formula & symmetry & theory & calculated band gap [eV] \\
\hline
SrCaZnN$_{2}$ & Cmcm & GLLB-SC & 2.40 \\